Calculated properties

formula  symmetry  case  method  longest distance from Pb to its first shell of neighbours [Å]  strain normal to the (001) plane [%]
Pb8S3Se5  Pm  +0.8% biaxial strain in the (001) plane  rev-vdW-DF2  3.199  -0.129